{"compound": "Sc2HfN3", "space_group": "I4/mmm, no. 139", "method": "LAK", "mean atomic volume [Å^3/atom]": 11.6}
{"compound": "NaYZr2N4", "space_group": "R-3m", "method": "PBEsol", "mass density [g/cm³]": 5.55, "energy relative to the most stable decomposition products [meV/atom]": 1}